tetragonal strontium lanthanum gallate [I4mm, #107]; r²SCAN; average volume per atom 13.3 Å3/atom
triclinic Ca4Ni3V(P2O7)4 [P1, #1]; r²SCAN+U; density 3.59 g/cm³; decomposition energy ΔE_d (compound minus competing phases) 9 meV per atom
triclinic TiO3H4F2 [P-1, #2]; r²SCAN+rVV10; magnetic moment 0.00 μB/atom
trigonal ZrAl4C4 [P-3m1, #164]; HSE06; magnetic moment 0.00 μB/atom
rhombohedral La2Ni2S [R-3m, #166], (01-15) surface; RPBE; N adsorption energy (RPBE) -1.04 eV
CaV2O4 [P21/c]; r²SCAN+U; modulus of rigidity 101 GPa; modulus of elasticity 257 GPa
CeZnZr3N6 [Cmc21]; r²SCAN; density 6.66 g/cm³; decomposition energy ΔE_d (compound minus competing phases) 19 meV per atom; cohesion energy 6.17 eV atom⁻¹
monoclinic Mg24IrMo6ReN32 [Cm, #8]; r²SCANh; formation energy -0.88 eV atom⁻¹
orthorhombic SrNbO3 [Cmcm, #63]; r²SCAN; area-weighted mean surface energy from the Wulff construction 1.10 J m⁻²; fraction of the Wulff shape covered by the predominant {hkl} family 36 %; degree of flatness of the equilibrium particle shape 1.44; elongation of the equilibrium crystal habit 1.04; degree of sphericity of the equilibrium crystal habit 0.87; ΔE_f (5 nm particle) -2.943 eV atom⁻¹
monoclinic SrAgVO4 [P21/c, #14]; HSE06; theoretical E_g 4.12 eV
tetragonal aluminum monophosphide [P4/nmm, #129], (001) surface; band alignment in G0W0 (on r²SCAN's bands); ionization energy (G0W0) 6.67 eV; E_vac − E_CBM (G0W0, most stable face) 5.03 eV
Li4UO5 [I4/m]; r²SCAN; density 5.78 g/cm³; decomposition energy ΔE_d (compound minus competing phases) -21 meV per atom; cohesion energy 5.31 eV atom⁻¹
orthorhombic Y3Ni4 [Cmcm, #63]; r²SCAN; density 6.56 g/cm³; decomposition energy ΔE_d (compound minus competing phases) 24 meV per atom; cohesion energy 4.77 eV atom⁻¹; total density of states (TDOS) at E_F 0.70 per eV per atom
trigonal LiMg3IrPtGa2 [P3m1, #156]; r²SCAN+rVV10; magnetic moment 0.00 μB/atom
olivine-type CaYGaO4 [Pnma, #62]; HSE06; theoretical E_g 5.38 eV
trigonal Cs2Cu3Au3S4 [P-3m1, #164]; r²SCAN+rVV10, harmonic; lowest optical phonon frequency ω_opt(Γ) in r2SCAN (< 0 if imaginary) 36 cm⁻¹; ω_max(Γ) (r2SCAN, no LO-TO splitting) 410 cm⁻¹; softest cell-doubling zone-boundary phonon in r2SCAN (imaginary frequencies given as negative) 20 cm⁻¹; softest unstable phonon frequency calculated with the r2SCAN functional (negative, or 0 if there is none) 0 cm⁻¹; maximum phonon wavenumber at the r2SCAN level 414 cm⁻¹; average phonon frequency (r2SCAN) 153 cm⁻¹